Simulation summary

We ran r2SCAN on Mg5VO6 (C2/m) and found that its largest local magnetic moment (spin contribution) is 2.374 μ_B.

When NaCl-type RuH is calculated with PBEsol, the calculated E<sub>gap</sub> is 0.00 eV.

When the (101) surface of RhPd5 (P4/mmm) (10.6 Å film) is calculated with r²SCAN+SOC, the WF is 4.81 eV.

We ran vdW-DF3-opt2 on the Ga<sub>Sn</sub> defect (next to 3 In, 4 Ni and 2 Rh) in In3 Ni5 Rh1 Sn3 (Pmm2) (1 out of 6) and found that its average DOS within approximately ±0.4 eV of the Fermi level is 0.495 states/eV per atom.

We ran HSE06 on a neutral As vacancy (5-fold site) in HfZrGe2As2 (P4mm) (24-atom cell) and found that its average DOS within approximately ±0.4 eV of the Fermi level is 0.306 states/eV per atom.

We ran SevenNet-0 (machine-learned potential) on Hf2ScPdCu2Zn3 (Amm2) and found that its compression modulus is 117 GPa.

When Lu2S2Te (Immm) is calculated with rev-vdW-DF2, the cell volume per atom is 27.6 Å3/atom.

When As2 Ba3 In2 P2 (Cm) is calculated with r2SCAN, the calculated E<sub>gap</sub> is 0.37 eV.

We ran r2SCAN on the (11-20) surface of InGa3AsSb3 (R3m) (6.5 Å film) and found that its surface energy per unit area is 0.51 J/m2.

When the Ir<sub>Co</sub> defect in Co2 Hf5 Pt1 (Fmmm) (1 out of 8) is calculated with SOGGA (remark: doubtful: it includes the strain energy of another functional's geometry), the energy of substitution is -0.84 eV.

We ran GAM on a neutral Se vacancy (next to 2 Ba, 1 Ca and 3 Sr) in BaSr2CaSe4 (P2/m) (32-atom cell) and found that its total spin magnetic moment of the cell is 0.010 μ_B and its largest local magnetic moment (spin contribution) is 0.000 μ_B.

When Ge1 Mg1 Y1 (I4/mmm) is calculated with r2SCAN, the average DOS within approximately ±0.2 eV of the Fermi level is 0.319 states/eV per atom.

We ran r2SCAN on Ag3 Au1 Sb4 Sn4 (Pc) (remark: doubtful: it includes the strain energy of another functional's geometry) and found that its E<sub>f</sub> is 0.10 eV atom⁻¹.

When Hg1 Te2 Zn1 (P2) is calculated with r2SCAN, the lattice constant a is 6.361 Å, the cell parameter along the b axis is 6.347 Å and the c-axis lattice parameter is 9.962 Å.

We ran HSE06 on Pd8 Te1 (I4/mmm) (remark: doubtful: it includes the strain energy of another functional's geometry) and found that its E<sub>f</sub> is -0.24 eV atom⁻¹.

We ran LDA on Be1 P2 (P4<sub>1</sub>2<sub>1</sub>2) (remark: doubtful: it includes the strain energy of another functional's geometry) and found that its E<sub>f</sub> is -0.33 eV atom⁻¹.

When the (001) surface of CrCo (Pmma) (12.9 Å film) is calculated with r2SCAN, the average nearest-neighbor distance is 2.394 Å, the film thickness measured between the outermost atomic centers is 11.21 Å and the shortest nearest-neighbor distance is 2.343 Å.

We ran PET-MAD-S 1.6 (machine-learned potential) on TaPd5Zn4 (P4/mmm) (remark: without LO-TO splitting) and found that its highest phonon wavenumber at q = 0 (without LO–TO splitting) is 203 cm-1.

When the N<sub>O</sub> defect (4-fold site) in Bi1 O12 Y6 (R-3) (doped with 4.17% nitrogen) is calculated with r2SCAN, the lattice constant a is 9.963 Å, the c-axis lattice parameter is 9.378 Å, the doped-site bond distance d<sub>avg</sub>, averaged over the 4 nearest neighbours is 2.157 Å and the change in average atomic volume is 0.933 %.

When Bi3 Ga3 Y10 (P-62m) is calculated with BEEF-vdW, the average DOS within approximately ±0.4 eV of the Fermi level is 0.794 states/eV per atom.

When the Ag<sub>Mg</sub> defect in Mg1 Pb3 S4 (C2/m) (1 out of 6) is calculated with HSE06, the calculated width of the largest electronic gap close to E<sub>F</sub> is 0.512 eV and the calculated HOMO-LUMO gap is 0.000 eV.

We ran r²SCAN+SOC on a (110)-oriented surface of Au1 Mg1 Pd1 Zn1 (F-43m) (13.3 Å slab) and found that its surface energy per unit area is 1.09 J/m2.

We ran r2SCAN on a (001)-oriented surface of Ag1 Ca1 Sr1 (C2/m) (7.2 Å slab) and found that its average DOS within approximately ±0.2 eV of the Fermi level is 0.928 states/eV per atom.

We ran r2SCAN on a (010)-oriented surface of C5 O1 Ti6 (C2/m) (4.5 Å slab) and found that its average DOS within approximately ±0.2 eV of the Fermi level is 0.460 states/eV per atom.